1. a Si dangling bond (backed by two O and one Si) near the interface of SiO2 on Si(001) (model 2), 0.9 Å into the amorphous SiO2 from interface 1, total charge 0, reaction: Si-F → bare Si + F in a nearby bond: r²SCAN (remark: one path at one site in one model; a route with other bond changes is lower; the end is hardly a minimum; the climb out of an intermediate well exceeds this barrier; more than one step, with one saddle converged; not checked against measurements) reverse activation energy 0.02 eV